Computed values

r2SCAN ΔSCF on HSE06 geometries predicts that an O atom (bonded to 3 Hf at 2.03 to 2.16 Å; 5.8 Å into the orthorhombic HfO2 from the interface) in a stack of orthorhombic-phase (100) HfO2 on top of a-Al2O3 (remark: atoms' shifts narrowly missed their lab check; one small model of the interface) has a ΔBE(O 1s) vs. the o-HfO2 interior mean of -0.19 eV. HSE06 ΔSCF on r2SCAN geometries predicts that an O atom (of a hydroxyl; neighbours Zn at 1.94 Å (which has 4 O), Zn at 2.14 Å (5 O), Zn at 2.16 Å (4 O); H at 0.967 Å; 0.97 Å from the defect) at interstitial H (charge +1; as a hydroxyl; nearest metals Zn at 2.5 Å, Zn at 2.6 Å, Zn at 2.6 Å, Zn at 2.9 Å and Zn at 3.0 Å) in amorphous 1:1:2 indium-gallium-zinc oxide (remark: a learned potential made the glass; includes a lasting rearrangement of the glass; without the cell's charged background, about 0.2 eV higher per unit of positive charge) has an O 1s core-level binding energy shift relative to the O average in the defect-free film of 2.08 eV. PBEsol ΔSCF on r2SCAN+rVV10 geometries gives an O atom (bonded to 3 Si of the surface) of reacted O3 (split into 2 × O (on Si) and O (on Co and Si)) on bare CoSi2(111), ending in a Si-Co-Si trilayer (coverage 0.91 per nm²) (remark: not checked against measurements; other products may be lower) a core-level O 1s binding-energy shift (relative to O bonded to 2 O in gaseous O3, after adding the adsorbate-free surface's work function) of -10.60 eV. r2SCAN ΔSCF on HSE06 geometries gives an O atom (bonded to 1 Si at 1.67 Å and 2 Zr at 2.18 Å; 0.6 Å into the amorphous Hf0.5Zr0.5O2 from the interface) in a stack of amorphous SiO2 with an amorphous Hf0.5Zr0.5O2 overlayer (remark: atoms' shifts narrowly missed their lab check; one small model of the interface) an O 1s core-level shift with respect to the mean binding energy in the a-Hf0.5Zr0.5O2 interior of 1.35 eV. HSE06 ΔSCF on r2SCAN geometries predicts that an O atom (neighbours Ga at 1.98 Å (which has 6 O), In at 2.06 Å (5 O), In at 2.09 Å (5 O); 3.71 Å from the defect) at an O vacancy holding one H (charge +1; as H on metal; the missing O was bonded to 1 In, 1 Ga and 2 Zn; nearest metals Zn at 1.9 Å, Zn at 2.0 Å, Ga at 2.9 Å, Ga at 3.0 Å and In at 3.7 Å) in amorphous 4:2:3 indium-gallium-zinc oxide (remark: not checked against measurements; a learned potential made the glass; includes a lasting rearrangement of the glass; without the cell's charged background, about 0.2 eV higher per unit of positive charge) has an O 1s core-level binding energy shift relative to the O average in the defect-free film of -0.25 eV. HSE06 ΔSCF gives an O atom (bonded to 2 Si at 1.62 to 1.72 Å with an angle of 144°; 3.4 Å from the defect's centre; 1.2 Å into the amorphous SiO2 from the Si/SiO2 interface at the channel's lower face) at a Si dangling bond (backed by three Si) (charge -1; 0.2 Å into the Si from the Si/SiO2 interface at the channel's lower face) in a stack of HfO2/nitrided-SiO2 gate stack on Si(001) (remark: atoms' shifts narrowly missed their lab check; one small model of the interface) a ΔE_B(O 1s) relative to the average inside the defect-free amorphous SiO2 on the upper channel surface of -0.73 eV. HSE06 ΔSCF on r2SCAN geometries gives the complex formed by a Sn substitutional on Si and an O interstitial in alpha-quartz silica (charge -2, atom: O with 2 Si at 1.81 to 1.90 Å, 1 Sn at 2.04 Å and 1 O at 2.25 Å, part of the defect) (remark: such values missed their lab check) an O 1s core-electron binding energy shift (ΔCEBE) relative to the pristine lattice of -3.80 eV. r2SCAN ΔSCF on r2SCAN+rVV10 geometries predicts that an O atom (bonded to C and Si) of intact adsorbed Si(nPr)(OMe)3 on pristine Cu(111) (adsorbate coverage of 0.67 per nm²) (remark: not checked against measurements) has a core-level O 1s binding-energy shift (relative to O bonded to C and Si in gaseous Si(nPr)(OMe)3, after adding the adsorbate-free surface's work function) of 0.04 eV, an initial-state part of the O 1s shift (relative to O bonded to C and Si in gaseous Si(nPr)(OMe)3, after adding the adsorbate-free surface's work function) of 1.54 eV and a final-state (screening) part of the O 1s shift (relative to O bonded to C and Si in gaseous Si(nPr)(OMe)3, after adding the adsorbate-free surface's work function) of -1.50 eV. r2SCAN ΔSCF on r2SCAN+rVV10 geometries gives an O atom (in C3H5O2; bonded to C; accepting 2 H bonds from O) of reacted EtCOOH (split into C3H5O2 (on Zr) and H (on O)) on (-111)-oriented monoclinic ZrO2 after surface hydroxylation (4.5 × 10¹⁴ OH/cm² in bridging sites) (adsorbate coverage of 0.75 per nm²) (remark: not checked against measurements; other products may be lower) a core-level O 1s binding-energy shift (relative to O bonded to C in gaseous EtCOOH) of -1.75 eV, an initial-state part of the O 1s shift (relative to O bonded to C in gaseous EtCOOH) of -0.03 eV and a final-state (screening) part of the O 1s shift (relative to O bonded to C in gaseous EtCOOH) of -1.72 eV. LAK ΔSCF on r2SCAN geometries gives an O atom (neighbours Ga at 1.89 Å (which has 5 O), Zn at 2.02 Å (4 O), In at 2.04 Å (5 O)) in reduced-density amorphous InGaZnO4 (ρ = 5.53 g cm⁻³) (pristine structure from quench run 7) (remark: not checked against measurements; a learned potential made the glass) an O 1s core-level binding energy shift relative to the O average in the defect-free film of -0.02 eV. r2SCAN ΔSCF on HSE06 geometries predicts that an O atom (bonded to 2 Si at 1.61 Å with an angle of 123°; 3.5 Å from the defect's centre; 0.4 Å into the amorphous SiO2 from the interface) at a Si dangling bond (backed by three Si, a centre of the Pb family) (charge +1; 2.6 Å into the Si from the interface) in a stack of SiO2 on (110) silicon (model 2) (remark: atoms' shifts narrowly missed their lab check; one small model of the interface) has a ΔBE (O 1s, same atom, with defect minus without) of 0.40 eV. PBEsol ΔSCF on r2SCAN+rVV10 geometries predicts that an O atom (bonded to H, and to Ti of the surface) of intact adsorbed OH on bare TiN (100) substrate (adsorbate coverage of 0.86 per nm²) (remark: not checked against measurements) has a XPS chemical shift of O 1s vs. O bonded to 2 H in H2O(g) (adsorbate-free surface work function added) of -5.87 eV. HSE06 ΔSCF gives an O atom (bonded to 1 Si at 1.61 Å and 1 Ti at 1.88 Å with an angle of 140°; bonded to the added Ti; 0.2 Å into the amorphous SiO2 from the interface) at Ti on Hf's site (charge -1; spin moment 1 μB; at the interface) in a stack of amorphous SiO2 with an amorphous HfO2 overlayer (remark: atoms' shifts narrowly missed their lab check; one small model of the interface; the mean of any spin-split line; includes a wider rearrangement of the stack) a ΔBE (O 1s, same atom, with defect minus without) of -0.48 eV. HSE06 ΔSCF on r2SCAN geometries gives a Si substitutional on Sn in tetragonal rutile tin dioxide (charge 0, atom: O with 1 Si at 1.88 Å and 2 Sn at 2.11 Å, 1.9 Å from the defect) (remark: such values missed their lab check) an O 1s core-electron binding energy shift (ΔCEBE) relative to the pristine lattice of -0.13 eV. r2SCAN ΔSCF on HSE06 geometries gives an O atom (bonded to 2 Si at 1.60 to 1.61 Å with an angle of 166°; 2.5 Å from the defect's centre; 0.4 Å into the amorphous SiO2 from the interface) at interstitial O (charge 0; 0.3 Å into the Si0.75Ge0.25 from the interface) in a stack of SiO2/Si0.75Ge0.25(110) stack with the Si0.75Ge0.25 coherently strained to silicon (remark: atoms' shifts narrowly missed their lab check; one small model of the interface) a ΔBE (O 1s, same atom, with defect minus without) of 0.18 eV. r2SCAN ΔSCF predicts that an O atom (of a hydroxyl; neighbours In at 2.15 Å (which has 5 O), In at 2.19 Å (5 O); H at 0.982 Å; 0.98 Å from the defect) at interstitial H (charge -1; as a hydroxyl; nearest metals In at 2.7 Å, In at 2.7 Å, In at 2.7 Å, Ga at 2.8 Å and In at 3.2 Å) in amorphous In-Ga mixed oxide with a molar In-to-Ga ratio of 3:1 (remark: a learned potential made the glass; metals trap two of the electrons, and in HSE06 such forms are almost never as stable as charge +1; includes a lasting rearrangement of the glass; without the cell's charged background, about 0.2 eV higher per unit of positive charge) has an O 1s core-level binding energy shift relative to the O average in the defect-free film of 1.32 eV.